Task: estimate the r2SCAN result for YMgZn10 [Pmmm].
Answer: wavelength at the reflectance minimum 700 nm and dip reflectance 61 %